Calculated properties

## clean Cu(111), tetrakis(tert-butoxo)hafnium adsorbed on a full inhibitor layer of acetylacetone (enol) (bound by Hacac → C5H7O2* + ½ H2; 2.7 per nm²), less one molecule per cell,, 1.48 nm² cell
optB88-vdW//r2SCAN+rVV10 results
remark: not checked against measurements; the inhibitors move aside, over an unknown barrier
ΔE_ads for the molecularly adsorbed state (negative = stable): -1.35 eV

## β-Si3N4(0001) with 6.0 OH and 6.0 NH per nm², MoO2Cl2 adsorbed on a full inhibitor layer of bis(dimethylamino)dimethylsilane (bound by SiMe2(NMe2)2 + H* → SiC4H12N* + C2H7N; 2.0 per nm²), 1.50 nm² cell
HSE06-D3(BJ)//r2SCAN+rVV10 results
remark: not checked against measurements; the slab has a lower form
ΔE_ads for the molecularly adsorbed state (negative = stable): -0.67 eV